Formula; Space group; Case; Theory; Result
Au2Cu2InSn; I4mm; (100) surface, 8.0 Å film; PBEsol; work function 4.61 eV
tetragonal Ni2CoFe2; #107; (110) surface plane, 5.2 Å thick film; PBEsol; magnetic moment 1.75 μB per atom
rhombohedral Zr3HfCN3; #160; Sc substituting for Zr (site 2 of 3), site fraction 1/12; PBE; "lattice constant a 3.259 Å; lattice constant c 31.94 Å; mean distance from the doped site to its 6 nearest neighbours 2.330 Å; change in volume per atom -0.257 %"
Hf2TiNb3N6; P3m1; neutral N vacancy (site 3 of 6), 48-atom cell; PBE; density of states within about 0.4 eV of the Fermi level 0.378 states/eV per atom